{"formula": "Mg-doped GaAlAs₂ (P-4m2, 1.4×10²¹ cm⁻³, 12.5% of Al sites substituted)", "case": "periodically doped ordered alloy, neutral impurities, r2SCAN cell parameters from before doping, excluding SOC", "xc": "TASK on r²SCAN geometries", "remark": "the same calculation in HSE06 missed its lab check", "theoretical change in the band gap on doping (between the host-like band edges) [eV]": -0.034}
{"formula": "AlN(10-10) surface with every topmost Al capped by one NH₂ and every topmost N by one H", "case": "Al atom (bonded to 2 C and Cl, and to N of the surface) of intact adsorbed AlMe2Cl, coverage = 1.08/nm2", "xc": "HSE06 ΔSCF on r²SCAN+rVV10 geometries", "remark": "its lab check passed, but had no case like this; its calibration, in a metal, may not carry over", "core-level Al 2p3/2 binding energy (from the vacuum level of the adsorbate-free surface, calibrated to one measured line) [eV]": 77.29}